Simulation summary

r²SCAN predicts that tetragonal BaLaCa2Pt [P4/mmm, no. 123] (keeping the BaSrCa2Pt lattice) has a resistivity times mean free path, ρλ (along c) of 23.24 10⁻¹⁶ Ω m².
r²SCAN gives tetragonal YRu2AsSi [I4mm, no. 107] a resistivity times mean free path, ρλ (along c) of 9.901 10⁻¹⁶ Ω m².
GGA-PBEsol gives D022 VNi3 a resistivity times mean free path, ρλ (along c) of 11.23 10⁻¹⁶ Ω m².
r²SCAN gives hexagonal IrCu3 [P-6m2, no. 187] a resistivity times mean free path, ρλ (along c) of 11.25 10⁻¹⁶ Ω m².
r2SCAN+rVV10 predicts that tetragonal LaAgIn3 [I4mm, no. 107] has a resistivity times mean free path, ρλ (along c) of 74.89 10⁻¹⁶ Ω m².
GGA-PBEsol gives tetragonal BaAu3Ga [I4mm, no. 107] (keeping the BaAu3Si lattice) a resistivity times mean free path, ρλ (along c) of 20.46 10⁻¹⁶ Ω m².
GGA-PBEsol predicts that Ba2SrCaCu [P4/mmm] (on the lattice of Ba2SrCaAg) has a resistivity times mean free path, ρλ (along c) of 35.78 10⁻¹⁶ Ω m².
r²SCAN predicts that tetragonal Hf3CO2 [I4/mmm, no. 139] (keeping the Hf3CN2 lattice) has a resistivity times mean free path, ρλ (along c) of 18.23 10⁻¹⁶ Ω m².
GGA-PBEsol predicts that hexagonal Nb2Si [P63/mmc, no. 194] has a resistivity times mean free path, ρλ (along c) of 11.71 10⁻¹⁶ Ω m².
r²SCAN predicts that tetragonal Ag2NiAl3 [P4/mmm, no. 123] (keeping the Rh2NiAl3 lattice) has a resistivity times mean free path, ρλ (along c) of 14.92 10⁻¹⁶ Ω m².
r²SCAN gives trigonal Au2AgSn2 [P3m1, no. 156] a resistivity times mean free path, ρλ (along c) of 15.93 10⁻¹⁶ Ω m².
r²SCAN predicts that trigonal ScTi2N3 [P-3m1, no. 164] has a resistivity times mean free path, ρλ (along c) of 19.83 10⁻¹⁶ Ω m².
r²SCAN gives La3Ge [I4/mmm] a resistivity times mean free path, ρλ (along c) of 12.97 10⁻¹⁶ Ω m².
r²SCAN gives trigonal Au2PdInSb [P3m1, no. 156] a resistivity times mean free path, ρλ (along c) of 17.48 10⁻¹⁶ Ω m².
GGA-PBEsol predicts that trigonal Ga2NAs [P3m1, no. 156] (under biaxial strain of -0.5% in the (0001) plane) has a resistivity times mean free path, ρλ (along c) of 74.99 10⁻¹⁶ Ω m², an energy relative to the unstrained cell of 0.528 meV/atom and a mean in-plane stress, positive in tension of -1.002 GPa.
GGA-PBEsol predicts that hexagonal ordered Ba0.5Sr0.5Zn2 [P6/mmm, no. 191] (keeping the BaSrAu4 lattice) has a resistivity times mean free path, ρλ (along c) of 20.77 10⁻¹⁶ Ω m².
r²SCAN gives NiGeSb [R-3m] a resistivity times mean free path, ρλ (along c) of 26.08 10⁻¹⁶ Ω m².
GGA-PBEsol gives tetragonal RhPdZnGe [P4mm, no. 99] a resistivity times mean free path, ρλ (along c) of 19.19 10⁻¹⁶ Ω m².
r²SCAN predicts that rhombohedral Sc2Ir3Ga [R-3m, no. 166] (keeping the Y2Ir3Ga lattice) has a resistivity times mean free path, ρλ (along c) of 8.810 10⁻¹⁶ Ω m².
GGA-PBEsol gives tetragonal CaLaRh2 [P4/mmm, no. 123] a resistivity times mean free path, ρλ (along c) of 13.13 10⁻¹⁶ Ω m², a Poisson's ratio (Hill average) of 0.399, a longitudinal speed of sound in a polycrystal of 3.684 km/s, a transverse speed of sound in a polycrystal of 1.512 km/s and an elastic Debye temperature of 185.6 K.
r²SCAN gives tetragonal Ca2Ag3La [P4/mmm, no. 123] a resistivity times mean free path, ρλ (along c) of 15.26 10⁻¹⁶ Ω m².
r²SCAN gives AlB2-type zirconium boride [P6/mmm, no. 191] a resistivity times mean free path, ρλ (along c) of 24.02 10⁻¹⁶ Ω m².
r²SCAN gives HfZn3 [P4/mmm] a resistivity times mean free path, ρλ (along c) of 12.21 10⁻¹⁶ Ω m².
r²SCAN predicts that hexagonal Lu2In [P63/mmc, no. 194] has a resistivity times mean free path, ρλ (along c) of 10.19 10⁻¹⁶ Ω m².
GGA-PBEsol predicts that tetragonal VTiSi [P4/nmm, no. 129] (keeping the ZrTiSi lattice) has a resistivity times mean free path, ρλ (along c) of 20.35 10⁻¹⁶ Ω m².
r²SCAN gives AgInSn [P42/mmc] a resistivity times mean free path, ρλ (along c) of 11.72 10⁻¹⁶ Ω m².
GGA-PBEsol gives tetragonal AgSn [P4/nmm, no. 129] a resistivity times mean free path, ρλ (along c) of 12.15 10⁻¹⁶ Ω m².
GGA-PBEsol predicts that tetragonal Sr2AgGa [P4/mmm, no. 123] has a resistivity times mean free path, ρλ (along c) of 14.15 10⁻¹⁶ Ω m², a Poisson's ratio (Hill average) of 0.267, a longitudinal speed of sound in a polycrystal of 3.335 km/s, a transverse speed of sound in a polycrystal of 1.879 km/s and an elastic Debye temperature of 204.5 K.
r²SCAN gives trigonal LaZrCu2Sb2 [P-3m1, no. 164] (keeping the LaZrPd2Sb2 lattice) a resistivity times mean free path, ρλ (along c) of 14.04 10⁻¹⁶ Ω m².
GGA-PBEsol predicts that tetragonal V3Mo [P4/mmm, no. 123] has a resistivity times mean free path, ρλ (along c) of 4.082 10⁻¹⁶ Ω m².
r²SCAN gives BaGe3Si [I4mm] a resistivity times mean free path, ρλ (along c) of 21.25 10⁻¹⁶ Ω m².
GGA-PBEsol predicts that hexagonal Au2Cu3In [P-6m2, no. 187] has a resistivity times mean free path, ρλ (along c) of 10.98 10⁻¹⁶ Ω m².